First-principles data

An O atom (bonded to Mo) of intact adsorbed MoOCl4 on fluorinated (-111) surface of monoclinic HfO2 with 18.3 F atoms per nm² (coverage 0.76 per nm²) was studied in HSE06 ΔSCF on r²SCAN+rVV10 geometries (remark: its lab check passed, but had no case like this; the surface is metastable, as it has a lower form), where its binding energy Eb of the oxygen 1s level with respect to the vacuum level of the surface without adsorbates (calibrated to one measured line) equals 538.16 eV and its XPS chemical shift of O 1s from the substrate component equals 0.21 eV.

A surface O atom (bonded to 2 Al, and to Mg of the adsorbate; level with the adsorbate-free surface's top heavy atom; one of 2 alike) beside the adsorbed product of the step O-H* + O-Mg(C5H5)* → (O)2Mg* + CpH (earlier: MgCp2 binds at O-H and loses Cp as CpH) on (0001)-oriented α-Al2O3 with its surface hydroxylated to 15.3 bridging OH per nm² (coverage 0.73 per nm²) was studied in HSE06 ΔSCF on r²SCAN+rVV10 geometries (remark: its lab check passed, but had no case like this; the product may have lower forms), where its binding energy Eb of the oxygen 1s level with respect to the vacuum level of the surface without adsorbates (calibrated to one measured line) equals 533.31 eV and its XPS chemical shift of O 1s from the substrate component equals -0.85 eV.

A surface O atom (bonded to Si, and to Ti of the adsorbate; 0.3 Å below the adsorbate-free surface's top heavy atom) beside the adsorbed product of the step O-SiMe3* + Ti(OiPr)4 → O-Ti(OiPr)3* + SiMe3(OiPr) (earlier: SiMe3(NMe2) binds at O-H and loses NMe2 as HNMe2) on OH-terminated α-cristobalite SiO2(101) bearing 4.9 single Si–OH groups per square nanometer (coverage 0.61 per nm²) was studied in r²SCAN ΔSCF on r²SCAN+rVV10 geometries (remark: its lab check passed, but had no case like this; the product may have lower forms), where its binding energy Eb of the oxygen 1s level with respect to the vacuum level of the surface without adsorbates (calibrated to one measured line) equals 536.90 eV, its XPS chemical shift of O 1s from the substrate component equals -1.07 eV, its O 1s core-level shift excluding final-state screening, relative to the same line of the substrate equals -0.22 eV and its relaxation contribution to the O 1s chemical shift with respect to the substrate peak equals -0.85 eV.

An O atom (in C6O5W; bonded to C; one of 5 alike) of reacted W(CO)6 (split into C6O5W (on Al) and O (on Al)) on bare Al(111) (coverage 0.91 per nm²) was studied in RPBE ΔSCF on r²SCAN+rVV10 geometries (remark: its lab check passed, but had no case like this; other products may be lower), where its O 1s core-level binding energy relative to EF (calibrated against one experimental peak) equals 532.65 eV.

Within r²SCAN ΔSCF on r²SCAN+rVV10 geometries, a surface O atom (bonded to H and Zn, and to Zn of the adsorbate; donating an H bond to O; 0.6 Å above the adsorbate-free surface's top heavy atom; one of 2 alike) beside reacted ZnEt2 (split into C2H5Zn (on O) and C2H5 (on Zn)) on hydroxyl-covered wurtzite-type ZnO(0001) bearing 5.6 bridge-bonded OH groups per square nanometer (coverage 0.92 per nm²) (remark: its lab check passed, but had no case like this; the slab has an unscreened polarization field; the slab's own field lowers the top's lines by roughly 0.2 eV against the substrate's; other products may be lower) is found to have a binding energy Eb of the oxygen 1s level with respect to the vacuum level of the surface without adsorbates (calibrated to one measured line) of 534.38 eV, a XPS chemical shift of O 1s from the substrate component of 1.10 eV and an O 1s core-level shift excluding final-state screening, relative to the same line of the substrate of 0.02 eV.